compound & symmetry & case & theory & remark & result \\
\hline
Ta2Nb2Ir5 & Immm & - & HSE06 & - & density of states within about 0.2 eV of the Fermi level 0.311 states/eV per atom \\
BaNbP2 & R-3m & - & HISS & - & density of states within about 0.2 eV of the Fermi level 0.498 states/eV per atom; mean Fermi velocity 4.806 10⁵ m/s \\
CoCuInSb & P2/m & +1.6% strain applied along the [010] axis & r2SCAN & - & density of states within about 0.2 eV of the Fermi level 0.466 states/eV per atom; energy relative to the unstrained cell 1.689 meV/atom; uniaxial stress, positive in tension 2.010 GPa \\
Pd5Ni4 & Immm & -1% strain applied along the [100] axis & PBEsol & - & density of states within about 0.2 eV of the Fermi level 1.606 states/eV per atom; spin polarisation near the Fermi level -74.87 %; largest spin moment on one atom 0.797 μB; energy relative to the unstrained cell 0.867 meV/atom; uniaxial stress, positive in tension -2.128 GPa \\
Co6Pt2FeNi & Amm2 & - & GAM & - & density of states within about 0.2 eV of the Fermi level 0.945 states/eV per atom; spin polarisation near the Fermi level -69.37 %; largest spin moment on one atom 2.933 μB \\
Hf2VSe4Te2 & C2/m & - & LDA & - & density of states within about 0.2 eV of the Fermi level 0.723 states/eV per atom \\
V5C3P2 & R-3m & - & SOGGA & - & density of states within about 0.2 eV of the Fermi level 0.604 states/eV per atom \\
EuCu2Al3 & P6/mmm & - & r²SCAN+SOC & doubtful & density of states within about 0.2 eV of the Fermi level 0.879 states/eV per atom \\
cobalt digermanide & P42/mnm & biaxial ε_∥ = +1%, (001) plane & r²SCAN+SOC & - & density of states within about 0.2 eV of the Fermi level 0.463 states/eV per atom \\
Ti4C3O & Cmmm & - & PBEsol+U & - & density of states within about 0.2 eV of the Fermi level 0.308 states/eV per atom \\
In3Y4Fe2 & P2/m & - & PBEsol & - & density of states within about 0.2 eV of the Fermi level 0.744 states/eV per atom; spin polarisation near the Fermi level -15.01 %; shear modulus (Hill average) 33.14 GPa; Young's modulus (Hill average) 85.40 GPa; largest spin moment on one atom 1.594 μB; Poisson's ratio (Hill average) 0.288 \\
Ge3Si4C3 & R3m & - & TPSS & - & density of states within about 0.2 eV of the Fermi level 0.151 states/eV per atom \\